We ran r2SCAN+rVV10 on a neutral S atom on Si's site in clean strained-Si (001) surface (2×1, +1.5% in-plane strain) (2.44 nm² slab cell) (remark: its electronic state is in doubt; the reference's carrier lies at the surface, so it depends on that one's depth) and found that its average length of the S–host bonds in the fourth atomic layer, in the trough between dimer rows is 2.48 Å and its mean S–host bond distance at a ninth-layer site is 2.47 Å.